Computed values

## LaIrAl2 (110) surface (Cmcm, orthorhombic), 7.8-Å-thick slab
EV93 results
workfunction: 3.8 eV

## In5Al2Sb7 (Imm2, orthorhombic), neutral V(Sb) defect (site 1 of 4), 28-atom supercell, elemental reference states
DFT (LDA) results
remark: doubtful: it includes the strain energy of another functional's geometry
energy of formation: 2.8 eV

## CaMgY2, (110)-cut slab, around 8 Å in thickness, indices relative to the ordered structure's axes
DFT (PBEsol) results
workfunction: 3.1 eV

## Hf3VN4 (Pm-3m)
r2SCAN+D3(BJ) results
remark: not the ground state; doubtful: the cells may be in different spin or electronic states, so their differences needn't come from the stated change
HfN–VN mixing energy (Fm-3m endmembers as reference): -62.09 meV/atom